Calculated properties

We ran HSE06 on r2SCAN geometries on an O atom (bonded to 3 In and 1 Zn; 2.80 Å from the defect) at an O vacancy (charge +2; the missing O was bonded to 3 In; nearest metals In at 2.0 Å, In at 2.5 Å, In at 3.4 Å, In at 3.5 Å and In at 3.7 Å) in indium zinc oxide (amorphous, 2 In per 1 Zn) (remark: such values missed their lab check; a learned potential made the glass) and found that its ¹⁷O C_Q is 2.77 MHz.
We ran HSE06 on r2SCAN geometries on an O atom (bonded to 1 Ga and 2 Zn; 3.78 Å from the defect) at interstitial H (charge -1; as a hydroxyl; nearest metals Zn at 2.6 Å, Zn at 2.7 Å, In at 3.0 Å, Ga at 3.5 Å and In at 3.8 Å) in low-density a-InGaZnO4 (ρ = 4.75 g/cm³) (remark: such values missed their lab check; a learned potential made the glass; the structure isn't a minimum in HSE06; metals trap two of the electrons, and in HSE06 such forms are almost never as stable as charge +1; includes a lasting rearrangement of the glass) and found that its ¹⁷O C_Q is 5.05 MHz.